At the r2SCAN+rVV10 level, RuO4 adsorbed on bare hexagonal La2O3(0001) (coverage 0.83 per nm², intact) shows a shortest O_ads–La_surf bond distance of 2.60 Å, a shortest Ru_ads–O_surf bond distance of 2.13 Å and a largest Ru-O bond length change upon adsorption of 0.045 Å.